Simulation summary

r²SCAN run on ZrC (Fm-3m), Mn migration by the interstitial mechanism finished: net atomic charge of Mn from Bader analysis, lowest-energy state = 0.67 e, Mn magnetic moment in the lowest-energy configuration = 2.46 Bohr magnetons, ground-state relaxation volume = 18.1 Å3, closest Mn-C contact in the lowest-energy structure = 1.97 Å, closest Mn-Zr contact in the lowest-energy structure = 2.38 Å
r²SCAN run on NiSi2 (Fm-3m, cubic), Mn_{Si} center finished: q_Bader(Mn) = 0.76 e, μ(Mn) = 3.69 Bohr magnetons, relaxation volume = -0.7 Å3, shortest manganese-nickel distance = 2.45 Å, shortest manganese-silicon distance = 2.64 Å
r²SCAN run on MoSi2 (I4/mmm, tetragonal), Mn diffusing by the vacancy mechanism, Mo-site substitutional–vacancy pair, vacancy also on the Mo site finished: net atomic charge of Mn from Bader analysis, lowest-energy state = 0.09 e, Mn magnetic moment in the lowest-energy configuration = 0 Bohr magnetons, ground-state relaxation volume = -8.8 Å3, closest Mn-Si contact in the lowest-energy structure = 2.54 Å, closest Mn-Mo contact in the lowest-energy structure = 3.17 Å
r²SCAN run on Ni2Si (Pnma), Mn on Si's site finished: q_Bader(Mn) = 0.71 e, μ(Mn) = 3.67 Bohr magnetons, relaxation volume = 2.9 Å3, shortest manganese-nickel distance = 2.39 Å, shortest manganese-silicon distance = 2.95 Å
r²SCAN run on TaN (P-62m, hexagonal), Mn diffusing by the vacancy mechanism, Ta-site substitutional–vacancy pair, vacancy also on the Ta site finished: net atomic charge of Mn from Bader analysis, lowest-energy state = 0.95 e, Mn magnetic moment in the lowest-energy configuration = 3.52 Bohr magnetons, ground-state relaxation volume = -5.0 Å3, closest Mn-N contact in the lowest-energy structure = 2.02 Å
r²SCAN run on Nb (Im-3m, cubic), diffusion of interstitial Mn finished: QTAIM (Bader) net atomic charge of Mn at the saddle point = -0.88 e, magnetic moment of Mn at the transition state = 1.02 Bohr magnetons, relaxation volume at the saddle point = 17.6 Å3, minimum Mn-Nb distance at the transition state = 2.12 Å